{"formula": "NaTl2BiF6", "sg": "C2/c", "xc": "DFT-HSE06", "computed VBM–CBM gap [eV]": 5.3}
{"formula": "RbGaSi7P2", "sg": "P21/c", "xc": "DFT-HSE06", "computed VBM–CBM gap [eV]": 1.4}